First-principles data

ZrSeTe (P3m1, No. 156) by WC -> N(E) within ~0.2 eV of EF 0.264 states/eV per atom, average Fermi velocity 4.271 10⁵ m/s
Ti2GeSi3 (C2), (100) surface, 6.3 Å film by DFT-PBEsol -> specific surface energy 1.98 J m-2